First-principles data

SnO [Pmn21], -3% biaxial strain in the (010) plane by rVV10 → calculated bandgap 1.4 eV [measured: unstrained SnO (P4/nmm): band gap 0.7 eV (indirect, optical absorption)]